Calculated properties

CsBF₄ (F4̄3m) | PBE | magnetic moment 0.00 μB/atom